First-principles data

HSE06+D3(BJ) gives Hf2ZrSeTe5 in P3m1 (at 6 GPa) a DOS near EF (about ±0.2 eV) of 0.220 states/eV per atom. AM05 gives HfZnNi in I4mm a computed bandgap energy of 0.00 eV.